| Formula | Theory | Remark | Dissociation energy D_0 [eV] |
|---|---|---|---|
| gas-phase dissociation Ta(NtBu)F3⁻ → Ta(NtBu)F2 + F⁻ | ωB97M-V//ωB97X-D3(BJ) | not checked against measurements | 3.83 |
| gas-phase dissociation TaF5(AsH3)⁻ → TaF4(AsH3)⁻ (as loosely held pieces) + F | ωB97M-V//ωB97X-D3(BJ) | not checked against measurements | 5.20 |
| Ru(NH2)2⁺ + NH2 dissociation channel of isolated Ru(NH2)3⁺ | ωB97M-V//ωB97X-D3(BJ) | not checked against measurements; a ground state's spin is unsure | 2.94 |
| the gas-phase dissociation ZnEt(NHMe)⁻ → Zn(NHMe) + C2H5⁻ | ωB97M-V//ωB97X-D3(BJ) | not checked against measurements; the ion is at best metastable | 2.83 |
| gas-phase dissociation ZrCl(OMe)⁻ → ZrCl⁻ + OCH3 | ωB97M-V//ωB97X-D3(BJ) | not checked against measurements | 5.17 |
| gas-phase dissociation Ru(MeCp)H⁻ → RuH⁻ + MeCp | ωB97M-V//ωB97X-D3(BJ) | not checked against measurements; a ground state's spin is unsure; spin-contaminated | 3.58 |
| rearranged SbH2Cl⁺ → SbHCl⁺ + H (gas phase) | ωB97M-V//ωB97X-D3(BJ) | not checked against measurements | 2.04 |
| breakup of the free negative ion SF3Cl⁻ into SF2Cl⁻ and F fragments | ωB97M-V//ωB97X-D3(BJ) | not checked against measurements | 2.54 |